Compound & Space group & System & Functional & Remark & Result \\
\hline
Pd2Au2Al & I4/mmm, #139 & - & DFT (r2SCAN) & - & near-Fermi-level density of states (DOS, window half-width ≈ 0.2 eV) 0.278 states/eV per atom \\
LaAu2GaSi & P4/nmm, #129 & - & HISS & - & near-Fermi-level density of states (DOS, window half-width ≈ 0.2 eV) 0.285 states/eV per atom \\
USbS & P4/nmm, #129 & - & hybrid DFT (HSE06) & - & near-Fermi-level density of states (DOS, window half-width ≈ 0.2 eV) 0.262 states/eV per atom; spin polarisation in the vicinity of the Fermi level 69.68 %; largest atomic spin magnetic moment 2.468 Bohr magnetons \\
cubic titanium trialuminide & - & (111)-oriented surface, t_film = 11.4 Å & BLYP & - & near-Fermi-level density of states (DOS, window half-width ≈ 0.2 eV) 0.380 states/eV per atom \\
La3Cu2Zn & P4/mmm, #123 & (110)-oriented surface, t_film = 10.3 Å & vdW-DF3-opt2 & - & near-Fermi-level density of states (DOS, window half-width ≈ 0.2 eV) 1.117 states/eV per atom \\
TiAlV2C4 & C2/m, #12 & (010)-oriented surface, t_film = 5.9 Å & HSEsol & - & near-Fermi-level density of states (DOS, window half-width ≈ 0.2 eV) 0.281 states/eV per atom \\
ZrIn3 & I4/mmm, #139 & - & r²SCAN+SOC & - & near-Fermi-level density of states (DOS, window half-width ≈ 0.2 eV) 0.331 states/eV per atom; average band velocity magnitude at E_F 6.827 10⁵ m/s \\
CoAl12 & Im-3, #204 & (001)-oriented surface, t_film = 11.1 Å & optPBE-vdW & doubtful: the k-mesh, or the interpolation on it, may be too coarse & near-Fermi-level density of states (DOS, window half-width ≈ 0.2 eV) 0.398 states/eV per atom \\
Zn2InSb2 & P-3m1, #164 & (11-20)-oriented surface, t_film = 6.5 Å & HSEsol+SOC & - & near-Fermi-level density of states (DOS, window half-width ≈ 0.2 eV) 0.282 states/eV per atom \\
LaFe & R-3m, #166 & (11-20)-oriented surface, t_film = 3.9 Å & HSEsol & doubtful: the run may have ended in a false, metastable or unconverged electronic or spin state & near-Fermi-level density of states (DOS, window half-width ≈ 0.2 eV) 0.772 states/eV per atom; spin polarisation in the vicinity of the Fermi level -3.19 % \\
YIr2GaSi & P4/nmm, #129 & (100)-oriented surface, t_film = 10.2 Å & DFT (LDA) & - & near-Fermi-level density of states (DOS, window half-width ≈ 0.2 eV) 0.649 states/eV per atom \\
TiVZn4 & P4/mmm & (110) surface, 5.8 Å film & DFT-PBEsol & - & near-Fermi-level density of states (DOS, window half-width ≈ 0.2 eV) 0.867 states/eV per atom \\